## amorphous Ga-Zn mixed oxide with a molar Ga-to-Zn ratio of 1:5, Zn atom (neighbours O at 1.92, 2.01, 2.04 and 2.05 Å; nearest metal Ga at 2.81 Å; 2.71 Å from the defect) at an O vacancy holding one H (charge 0; as H on metal; the missing O was bonded to 1 Ga and 2 Zn; nearest metals Zn at 1.8 Å, Zn at 2.1 Å, Zn at 2.7 Å, Zn at 2.8 Å and Ga at 2.8 Å)
HSE06 on r2SCAN geometries results
remark: not checked against measurements; a learned potential made the glass; the structure isn't a minimum in HSE06; the isotropic part lacks core polarization; this form is never the stable one in HSE06
zinc-67 isotropic hyperfine constant: 10.3 MHz
principal ⁶⁷Zn hyperfine coupling constant of smallest magnitude: 9.5 MHz
principal ⁶⁷Zn hyperfine coupling constant of intermediate magnitude: 10.3 MHz
principal value of A(⁶⁷Zn) with the largest magnitude: 11.2 MHz

## low-density amorphous structure of InGaZnO4 at 5.24 grams per cubic centimetre, Zn atom (neighbours O at 1.90, 1.95, 2.07 and 2.11 Å; H at 1.77 Å; nearest metal Ga at 2.91 Å; 1.77 Å from the defect) at interstitial H (charge 0; as H on metal; nearest metals Zn at 1.8 Å, In at 2.4 Å, Zn at 2.6 Å, In at 2.7 Å and Zn at 2.8 Å)
LAK on r2SCAN geometries results
remark: a learned potential made the glass; the structure isn't a minimum in HSE06; the isotropic part lacks core polarization; this form is never the stable one in HSE06
zinc-67 isotropic hyperfine constant: -78.4 MHz
principal ⁶⁷Zn hyperfine coupling constant of smallest magnitude: -63.5 MHz
principal ⁶⁷Zn hyperfine coupling constant of intermediate magnitude: -71.9 MHz
principal value of A(⁶⁷Zn) with the largest magnitude: -99.8 MHz

## amorphous In-Ga-Zn oxide (In:Ga:Zn = 1:3:6), Zn atom (neighbours O at 1.91, 1.94 and 1.95 Å; nearest metal Ga at 3.03 Å; 2.52 Å from the defect) at an O vacancy holding one H (charge 0; as H on metal; the missing O was bonded to 1 In and 2 Zn; nearest metals Zn at 1.8 Å, In at 2.2 Å, Zn at 2.5 Å, Zn at 2.8 Å and Zn at 3.0 Å)
HSE06 on r2SCAN geometries results
remark: not checked against measurements; a learned potential made the glass; it may ionize in a larger cell; the isotropic part lacks core polarization; this form is never the stable one in HSE06
zinc-67 isotropic hyperfine constant: 131 MHz
principal ⁶⁷Zn hyperfine coupling constant of smallest magnitude: 124 MHz
principal ⁶⁷Zn hyperfine coupling constant of intermediate magnitude: 126 MHz
principal value of A(⁶⁷Zn) with the largest magnitude: 143 MHz

## amorphous Ga-Zn mixed oxide with a molar Ga-to-Zn ratio of 1:1, Zn atom (neighbours O at 1.94, 1.97, 2.01 and 2.07 Å; nearest metal Ga at 2.94 Å; 2.45 Å from the defect) at interstitial H (charge 0; as H on metal; nearest metals Zn at 1.7 Å, Zn at 2.4 Å, Ga at 2.6 Å, Zn at 2.9 Å and Ga at 3.0 Å)
r2SCAN results
remark: a learned potential made the glass; the isotropic part lacks core polarization; this form is never the stable one in HSE06
zinc-67 isotropic hyperfine constant: -8.4 MHz
principal ⁶⁷Zn hyperfine coupling constant of smallest magnitude: -6.4 MHz
principal ⁶⁷Zn hyperfine coupling constant of intermediate magnitude: -8.3 MHz
principal value of A(⁶⁷Zn) with the largest magnitude: -10.4 MHz

## amorphous Ga-Zn oxide (Ga:Zn = 1:2), Zn atom (neighbours O at 1.92, 1.93 and 1.93 Å; nearest metal Zn at 2.91 Å; 2.05 Å from the defect) at an O vacancy (charge +1; the missing O was bonded to 4 Zn; nearest metals Zn at 1.8 Å, Zn at 2.0 Å, Zn at 2.1 Å, Ga at 2.9 Å and Zn at 3.0 Å)
r2SCAN results
remark: not checked against measurements; a learned potential made the glass; the isotropic part lacks core polarization; this form is never the stable one in HSE06
zinc-67 isotropic hyperfine constant: 59.5 MHz
principal ⁶⁷Zn hyperfine coupling constant of smallest magnitude: 55.6 MHz
principal ⁶⁷Zn hyperfine coupling constant of intermediate magnitude: 56.3 MHz
principal value of A(⁶⁷Zn) with the largest magnitude: 66.4 MHz

## amorphous In-Zn oxide (In:Zn = 1:5), Zn atom (neighbours O at 1.92, 1.92 and 2.04 Å; nearest metal Zn at 2.69 Å; 1.98 Å from the defect) at an O vacancy (charge +1; the missing O was bonded to 1 In and 3 Zn; nearest metals Zn at 2.0 Å, In at 2.0 Å, Zn at 2.3 Å, Zn at 2.4 Å and Zn at 3.6 Å)
HSE06 on r2SCAN geometries results
remark: not checked against measurements; a learned potential made the glass; the isotropic part lacks core polarization; this form is never the stable one in HSE06
zinc-67 isotropic hyperfine constant: 87.0 MHz
principal ⁶⁷Zn hyperfine coupling constant of smallest magnitude: 78.0 MHz
principal ⁶⁷Zn hyperfine coupling constant of intermediate magnitude: 82.0 MHz
principal value of A(⁶⁷Zn) with the largest magnitude: 101 MHz